Simulation summary

When Sn2GeC (P3m1) is calculated with PET-OMAD-S (machine-learned potential), the shear modulus (Hill average) is 31.47 GPa, the Young's modulus (Hill average) is 82.51 GPa, the elastic constant C11 is 103.4 GPa, the elastic constant C12 is 50.02 GPa, the elastic constant C13 is 51.80 GPa and the elastic constant C33 is 150.2 GPa.
We ran MEAM (force field) on MnFe2Co2Ni7 (Pmmm) and found that its shear modulus (Hill average) is 85.25 GPa, its Young's modulus (Hill average) is 222.2 GPa, its Poisson's ratio (Hill average) is 0.303, its longitudinal speed of sound in a polycrystal is 5.941 km/s, its transverse speed of sound in a polycrystal is 3.158 km/s and its elastic Debye temperature is 468.8 K.